{"formula": "tetragonal TiScY2O6", "sg": "I4/m", "xc": "MACE-MPA-0 (machine-learned potential)", "volume per atom [A^3/atom]": 12.1}
{"formula": "orthorhombic Sn2Co2CuAg3", "sg": "Amm2", "case": "-3% uniaxial deformation along [100]", "xc": "CHGNet 0.3.0 (machine-learned potential)", "volume per atom [A^3/atom]": 16.5}